ZrS (space group P4/nmm), Mg incorporated on the Zr sublattice (Mg_Zr), x_Mg = 5% by PBEsol -> average DOS within approximately ±0.4 eV of the Fermi level 0.552 states/eV per atom